{"compound": "diamond cubic Si", "system": "substitutional thallium atom, charge 0, spin 1/2, about C3v symmetry, nucleus: Si with 4 Si at 2.33 to 2.36 Å, 2.33 Å from the atom with the most spin, mean of 3 alike", "method": "r²SCAN on HSE06 geometries", "remark": "probably depends on the cell's size", "Voronoi spin population of the atom [electrons]": 0.016}